DFT (PBE) run on Ta2O5 (Pmmn), -1.5% uniaxial strain along [001], other dimensions held finished: calculated band gap = 2.2 eV; vs observed: unstrained Ta2O5 (phase not stated): band gap 4.0 eV (approximate)
PBE+D3(BJ) run on orthorhombic W3MoSe4Te4 (Pmm2), under uniaxial strain of -3% in the [001] direction (remark: doubtful) finished: hole mass (harmonic mean over directions) = 0.579 m_e
rev-vdW-DF2 run on rhombohedral LiAuTaCl6 (R3), under uniaxial strain of -3% in the [1-100] direction finished: volume = 23 Å³ per atom
revTPSS run on orthorhombic LiMnSnO4 (Pmc21), AFM, alternating (001) planes finished: magnetic moment = 0.0 μB per atom
PET-MAD-S 1.6 (machine-learned potential) run on rhombohedral Ti4MoC5 (R-3m), under uniaxial strain of +0.5% in the [0001] direction finished: energy relative to the unstrained cell = 0.266 meV/atom, uniaxial stress, positive in tension = 1.750 GPa
HSEsol run on TiSi2O6 (C222) finished: calculated band gap = 6.0 eV
DFT (PBE) run on PbSrHfSnO6 (Pmmm), at 12 GPa finished: electron effective mass = 0.51 electron masses
DFT (PBEsol) run on monoclinic Na6SiWO8 (P2), +1% (100) biaxial strain (remark: doubtful) finished: hole mass (harmonic mean over directions) = 2.953 m_e
GW (G₀W₀@PBE) run on tetragonal PbTiO3 (P4mm) finished: calculated band gap = 3.5 eV
DFT (PBE) run on monoclinic SiGe3S8 (C2) finished: density = 2.816 g/cm³, mean distance to the nearest neighbour = 2.196 Å, lattice constant a = 8.468 Å, lattice constant b = 8.390 Å, lattice constant c = 8.342 Å, β of the conventional cell = 90.10 °
optB88-vdW run on LaGeNO2 (I212121) (remark: doubtful: it includes the strain energy of another functional's geometry) finished: formation energy = -2.0 eV per atom
revPBE+D3(BJ) run on orthorhombic MgZnTe2 (Cmmm) finished: calculated band gap = 1.7 eV
MACE-MPA-0 (machine-learned potential) run on hexagonal Ta4Al3C6 (P63/mmc) finished: bulk modulus = 270 GPa
DFT (PBE) run on cubic NaTaO3 (Pm-3m), -3% uniaxial strain along [001] finished: lowest optical phonon at the zone centre (negative if imaginary) = -145.8 cm⁻¹
WC run on Zn2PbBi (Pm) finished: density of states within about 0.2 eV of the Fermi level = 0.414 states/eV per atom, mean Fermi velocity = 9.384 10⁵ m/s
DFT (PBE) run on hexagonal GdAuIn (P-62m) finished: magnetic moment = 2.4 μB per atom